Simulation summary

r²SCAN molecular dynamics run on initially clean Ge(100)-p(2×2) (asymmetric dimers) with 6.3 Br/nm² added, recoil ejection of GeBr from the surface, one run with GeBr recoiling as a unit at an initial 7.012 eV along the outward normal, bound to the surface by 3 Ge–Ge bonds, its Ge starting 2.18 Å below the uppermost atom, 1.28 nm² supercell at 0 K finished: Δz(GeBr, t = 190.74 fs) = 3.50 Å, Δz(GeBr, t = 240.33 fs) = 4.02 Å, Δz(GeBr, t = 295.15 fs) = 4.53 Å